Computed values

MgSn3O4 (space group P4mm, #99), external pressure of 0.5 GPa; rev-vdW-DF2; conduction-band effective mass 0.46 m₀
open-framework Si (Si24), under uniaxial strain of +0.8% in the [001] direction; LDA; harmonic average of the effective mass of holes over crystal directions 0.294 m₀ [experiment: unstrained Si (Fd-3m): hole mass 0.49 m_e (300 K)]
Pt3ZrTeSe7 (space group P3m1, #156), under uniaxial strain of +3% in the [11-20] direction; HSE06+D3(BJ); average DOS within approximately ±0.4 eV of the Fermi level 0.177 states/eV per atom
NaSnCl3 (space group P1, #1), lattice fixed to that of AgSnCl3; DD-r²SCANH; computed minimum direct band gap 5.310 eV